Computed values

Q: What does PBE give for Al2ScGaO6 (space group R3, no. 146) (+0.8% biaxial strain in the (11-20) plane)?
A: The mean atomic volume is 10 A^3/atom.

Q: What does PBEsol give for V2Ni (space group Fm-3m, no. 225)?
A: The mean density of states in a window of roughly ±0.2 eV centred on EF is 1.795 states/eV per atom.